First-principles data

crystal	symmetry	theory	C44 [GPa]	Poisson's ratio from the Hill-averaged bulk and shear moduli	longitudinal sound speed in the polycrystalline material [km/s]	shear sound speed (polycrystalline) [km/s]	Θ_D (elastic) [K]
RbKLi2Se2	P4mm	PET-OMat-S+D3(BJ) (machine-learned potential)	11.69	0.246	3.746	2.173	247.4
Cs1 Rh1 Te2	R-3m	PET-OMat-S (machine-learned potential)	18.01	0.294	3.212	1.734	182.2